Calculated properties

compound & symmetry & case & theory & result \\
\hline
LiYS$_2$ & R$\bar{3}$m & - & r2SCAN & mean Bader charge on lithium atoms 0.91 e; mean Bader charge on yttrium atoms 2.02 e; mean Bader charge on sulfur atoms -1.47 e \\
Rb3Pr2PmO6 & C2/m & - & r2SCAN & number of electrons in occupied 4p states per Rb atom 5.9; rubidium 4p band centre (filled states only, valence band top at zero) -9.89 eV; number of electrons in occupied 5d states per Pr atom 1.3; praseodymium 5d band centre (filled states only, valence band top at zero) -1.39 eV; number of electrons in occupied 5d states per Pm atom 1.3; promethium 5d band centre (filled states only, valence band top at zero) -1.38 eV \\
Ba$_3$Ag$_2$Si$_2$ & C2/m & - & r2SCAN & E$_f$ -0.36 eV/atom \\
Sr6SnGe2 & Immm & 119Sn Mössbauer spectrum & r2SCAN & mean isomer shift δ with respect to CaSnO$_3$ or SnO$_2$ 1.98 mm/s \\
BaHfSb$_2$ & R$\bar{3}$m & - & r2SCAN+rVV10 & mean interband ε″ (800–2500 nm) 15 \\
CsTmP$_4$O$_{12}$·6H$_2$O & C2/c & - & r2SCAN & bulk-to-shear modulus ratio 1.85; longitudinal sound velocity 4.19 km/s; transverse speed of sound 2.35 km/s; Debye sound velocity v$_D$ 2.61 km/s; Debye temperature θ$_D$ 350 K; minimum lattice contribution to the thermal conductivity 1.0 W m⁻¹ K⁻¹ \\
Rb3MoN3 & Cmcm & - & r2SCAN & effective hole mass along the crystallographic c axis 4.3 m₀; effective hole mass parallel to b 6.7 m₀; effective hole mass parallel to a 12 m₀ \\
Ga$_2$AlN$_3$ & Imm2 & - & r2SCAN & number of electrons in occupied 2p states per N atom 4.4; nitrogen 2p band centre (filled states only, valence band top at zero) -2.61 eV \\
Sr$_2$LaUO$_6$ & P2$_1$/c & - & r2SCAN+U & conduction-band effective mass 2.30 m₀ \\
RbNaSO$_4$ & P2$_1$/m & - & r2SCAN & Na quadrupolar coupling constant C$_Q$ (absolute value) 2.86 MHz; highest nuclear quadrupole resonance frequency of sodium 1.44 MHz; principal component of the electric field gradient at the sulfur site 1.08 ×10²¹ V/m²; S quadrupolar asymmetry parameter η$_Q$ 0.18; S quadrupolar coupling constant C$_Q$ (absolute value) 1.82 MHz; highest nuclear quadrupole resonance frequency of sulfur 0.914 MHz \\
SrCa$_2$SnTe$_4$ & P2/m & - & r2SCAN+rVV10 & theoretical volume deformation potential of the minimum direct band gap -0.14 eV; bulk modulus B 41.2 GPa \\
HfIrAu & I4mm & - & r2SCAN & small-sphere absorption in water over the 400–700 nm range 8.2 μm²/μm³; small-sphere absorption in water over the 700–1350 nm range 7.0 μm²/μm³ \\
C$_8$H$_5$F & P2$_1$ & - & r2SCAN+rVV10 & conduction-band effective mass 3.10 m₀ \\
LaFeO$_2$(O$_2$) & P$\bar{1}$ & - & r2SCAN+U & atomic volume 13.0 Å³ per atom \\
La2RuSn4 & Amm2 & - & r2SCAN & number of electrons in occupied 5s states per Sn atom 1.4; occupied Sn 5s band centre relative to E$_F$ -7.35 eV; number of electrons in occupied 5p states per Sn atom 2.6; occupied Sn 5p band centre relative to E$_F$ -2.39 eV \\
C$_{10}$H$_{16}$N$_2$S$_2$ & C2/c & - & r2SCAN+rVV10 & mean Bader charge on carbon atoms 0.18 e; mean Bader charge on hydrogen atoms 0.05 e; mean Bader charge on nitrogen atoms -1.29 e; mean Bader charge on sulfur atoms -0.03 e \\
Bi$_2$ScAlO$_6$ & P2$_1$/c & - & r2SCAN shifted to the HSE06 gap with spin–orbit coupling & index of refraction for b-polarized light (589 nm) 2.61; index of refraction at 589 nm almost perpendicular to the ab-plane 2.66; refractive index at 589 nm for light polarized at 10° to a 2.68 \\
CsTi$_3$O(PO$_4$)(P$_2$O$_7$)$_2$ & Cm & - & r2SCAN & m$_e$* (⊥ bc) 7.8 m₀; electron m* (∥ c) 16 m₀ \\
Sc$_4$CoAu & C2/c & - & r2SCAN & elastic stiffness constant C$_{46}$ -2.0 GPa \\
Sr2ZrRh4Sb3 & P-4m2 & - & r2SCAN & reflectance at 450 nm 49 %; reflectance at 550 nm 42 %; reflectance at 633 nm 45 %; reflectance at 650 nm 46 % \\
Tl$_2$SeBr$_2$Cl$_4$ & I4/m & - & r2SCAN with spin–orbit coupling & spin-splitting energy ΔE (VB) 0.00 meV; VB spin-splitting coefficient α 0.00 eV Å; CB spin splitting 0.00 meV; linear spin-splitting coefficient of the conduction band 0.00 eV Å \\
Li$_3$As$_{11}$ & Cm & - & r2SCAN shifted to the HSE06 gap & theoretical excess of the optical onset over the energy gap 0.72 eV; direct-transition absorption onset at α = 10 × 10⁴ cm⁻¹ 2.49 eV; direct-transition absorption coefficient α(589 nm) 3.4 per μm; η$_{max}$ of an ideal 0.5 μm thick solar cell (direct transitions only) 13.9 % \\
CdZnNi$_2$F$_8$ & Cmmm & - & r2SCAN+U & mean Bader charge on cadmium atoms 1.52 e; mean Bader charge on zinc atoms 1.53 e; mean Bader charge on nickel atoms 1.51 e; mean Bader charge on fluorine atoms -0.76 e \\
V5Fe3 & P4/mmm & - & r2SCAN & dip position in the reflection spectrum 480 nm; dip reflectance 52 % \\
ZnInGa$_4$ & C2/m & - & r2SCAN & principal component of the electric field gradient at the zinc site -4.06 ×10²¹ V/m²; Zn quadrupolar asymmetry parameter η$_Q$ 0.14; Zn quadrupolar coupling constant C$_Q$ (absolute value) 12.0 MHz; highest nuclear quadrupole resonance frequency of zinc 3.58 MHz; principal component of the electric field gradient at the indium site -2.41 ×10²¹ V/m²; In quadrupolar asymmetry parameter η$_Q$ 0.13 \\
Sr$_3$Al$_2$As$_4$ & Pnnm & - & r2SCAN+rVV10 shifted to the HSE06 gap & theoretical excess of the optical onset over the energy gap 0.37 eV; direct-transition absorption onset at α = 10 × 10⁴ cm⁻¹ 2.98 eV; direct-transition absorption coefficient α(589 nm) 3.4 per μm; η$_{max}$ of an ideal 0.5 μm thick solar cell (direct transitions only) 24.2 % \\
Zr$_4$ZnSi & P4/mcc & - & r2SCAN & Zn quadrupolar coupling constant C$_Q$ (absolute value) 14.9 MHz; highest nuclear quadrupole resonance frequency of zinc 4.48 MHz; principal component of the electric field gradient at the silicon site 4.68 ×10²¹ V/m²; Si quadrupolar asymmetry parameter η$_Q$ 0.00 \\
CsCl-type LaCd & Pm$\bar{3}$m & - & r2SCAN & reflectance at 450 nm 52 %; reflectance at 550 nm 61 %; reflectance at 633 nm 57 %; reflectance at 650 nm 57 % \\
SrCaP$_2$ & P$\bar{6}$2m & - & r2SCAN+rVV10 & Ca quadrupolar coupling constant C$_Q$ (absolute value) 1.19 MHz; highest nuclear quadrupole resonance frequency of calcium 0.255 MHz \\
La$_7$Zn$_3$N$_2$ & Cmmm & - & r2SCAN & g(E$_F$) 0.65 per eV per atom \\
KLi$_2$SbCl$_6$ & R$\bar{3}$ & - & r2SCAN+rVV10 & number of electrons in occupied 3p states per K atom 6.0; potassium 3p band centre (filled states only, valence band top at zero) -12.32 eV; number of electrons in occupied 5s states per Sb atom 2.0; antimony 5s band centre (filled states only, valence band top at zero) -6.91 eV; number of electrons in occupied 5p states per Sb atom 1.9; number of electrons in occupied 3p states per Cl atom 5.6 \\
Ca5Zn2Ga & I4/mcm & - & r2SCAN & atomic volume 29.1 Å³ per atom \\